DFT results

Compound	System	Method	Remark	Integrated IR absorption intensity per cell, polarised along the surface normal [km/mol]
(-111) facet of monoclinic HfO₂ hydroxylated to 2.3 terminal and 2.3 bridging OH sites per nm²	band of the Hf-O stretch of O bonded to Hf and Mo (mixed with the Mo-O stretch of O bonded to three Hf and Mo; the higher in wavenumber of 2 such; one mode per cell) at the reacting site after the step O-MoO2Cl* + H2O → O-MoO2(OH)* + HCl (earlier: MoO2Cl2 binds at O-H and loses Cl as HCl), 1.3 nm² surface cell	rev-vdW-DF2	not checked against measurements; the product may have lower forms	33